DFT results

OH-terminated amorphous SiO₂ (4.1 OH nm⁻²), band of the Si-O stretch of OH bonded to Si (mixed with the bend of OH bonded to Si; motion of the slab's own bonds; the higher in wavenumber of 2 such; one mode per cell) at the reacting site before the step O-H* + Si(nPr)(OMe)3 → O-Si(OMe)3* + C3H8, lateral cell size 1.5 nm² by rev-vdW-DF2 (remark: one small patch, and a learned potential made the glass) → mean bond length ⟨r⟩ of the stretching bonds 1.607 angstrom